* CrAu$_3$ (I4/mmm, #139): HSE06 total magnetic moment per atom 0.0 μ_B/atom
* FeSn2 (Fddd), spins alternating (010) planes: PBEsol total magnetic moment per atom 0.0 μ_B/atom
* FePt$_6$Au (P4/mmm, #123): WC total magnetic moment per atom 0.5 μ_B/atom
* CuIn$_4$GaO$_8$ (F-43m, #216): BEEF-vdW total magnetic moment per atom 0.0 μ_B/atom
* Fe$_2$Si (P4/mmm, #123), ↑↓↑↓ spin stacking of (110) planes: PBEsol total magnetic moment per atom 0.0 μ_B/atom
* L12 Fe3Ga (Pm-3m), +1.5% uniaxial strain along [111], other dimensions held: r2SCAN total magnetic moment per atom 1.8 μ_B/atom
* FeS$_6$F$_2$ (P-1, #2), ↑↓↑↓ spin stacking of (001) planes: r2SCAN0 total magnetic moment per atom 0.0 μ_B/atom
* MnFePtCo (Imm2, #44), uniaxial strain ∥ [100]: -3.6%: LDA total magnetic moment per atom 0.0 μ_B/atom
* KNiGaF$_6$ (P312, #149), parallel spin alignment: mBEEF total magnetic moment per atom 0.2 μ_B/atom
* V$_2$Sn$_3$S$_3$Se$_7$ (P3m1, #156): rev-vdW-DF2 total magnetic moment per atom 0.1 μ_B/atom
* ZrMnTe$_4$ (P-3m1, #164), keeping the TiMnTe$_4$ lattice: r2SCAN+rVV10 total magnetic moment per atom 0.5 μ_B/atom
* V$_2$MoSe$_4$Te$_2$ (P-6m2, #187): vdW-DF-cx total magnetic moment per atom 0.2 μ_B/atom